Computed values

According to rVV10, SnReS4 (P-6m2) has a lowest optical phonon at the zone centre (negative if imaginary) of 26.60 cm⁻¹.
According to GFN1-xTB (tight binding), GeTi3O8 (R3m) (remark: doubtful) has a mean electron mass of 2.14 m_e.
At the HSE06@PBE level, CaSnPbCl6 (P312) (+2.4% biaxial strain in the (0001) plane, other dimensions held) shows a calculated smallest direct gap of 3.739 eV.
According to BLYP, SrBi2O6 (P-31m) (+3% [0001] uniaxial strain, lateral dimensions fixed) has a calculated band gap of 0.57 eV. In the lab, unstrained SrBi2O6 (PbSb2O6 type, P-31m) shows a band gap of 1.93 eV.
According to GGA-PBE, α-B (+2.4% shear, axes [1-100] and [0001]) has a calculated smallest direct gap of 1.830 eV. Experiment gives B (amorphous) a smallest direct gap of 2.08 eV (298 K, onset of direct absorption, tentative assignment, 0.37 um film, optical absorption).
At the r2SCAN0 level, MnBi2Te4 (R-3m) shows a net moment of 0.71 μB/atom.
According to PET-OMat-S (machine-learned potential), RuAuGe2 (Pmn21) has a shear modulus (Hill average) of 48.68 GPa, a Young's modulus (Hill average) of 129.4 GPa, a Poisson's ratio (Hill average) of 0.330, a longitudinal speed of sound in a polycrystal of 4.194 km/s, a transverse speed of sound in a polycrystal of 2.115 km/s and an elastic Debye temperature of 275.1 K.
At the PBE+U level, Gd2Rh12Sb7 (P-3) shows an energy of formation of -0.55 eV/atom.
According to DFT-LDA, 4H-GeC (P63mc) (+1% biaxial strain in the (0001) plane) has a lowest optical phonon at the zone centre (negative if imaginary) of 124.1 cm⁻¹.
At the DFT-LDA level, GeTiO4 (Cmmm) shows a calculated smallest direct gap of 1.182 eV.
According to HSE, a sheet of ZrS2 (+4% uniaxial strain along a shortest lattice vector, other dimensions held) has a calculated smallest direct gap of 2.417 eV.
At the GGA-PBE level, CoNi3Si8 (Pmmm) (-1% biaxial strain in the (001) plane) (remark: doubtful) shows a density of states within about 0.4 eV of the Fermi level of 0.207 states/eV per atom.
At the HSE level, TiV2NbO8 (C2/m) shows a largest spin moment on one atom of 1.461 μB.
According to optB86b-vdW, NbWS4 (Cm) (remark: doubtful: it includes the strain energy of another functional's geometry) has an energy of formation of -1.11 eV/atom.
At the r²SCAN level, CdZnO2 (R3m) shows a bulk modulus of 121 GPa.
At the r2SCAN+D3(BJ) level, Pt2Se3Te (P-3m1) (-2% (0001) biaxial strain) shows a lattice constant a of 3.746 Å, a lattice constant c of 21.72 Å, a density of 9.493 g/cm³, a mean distance to the nearest neighbour of 2.550 Å, a shortest distance from Pt to its first shell of neighbours of 2.518 Å and a longest distance from Pt to its first shell of neighbours of 2.646 Å.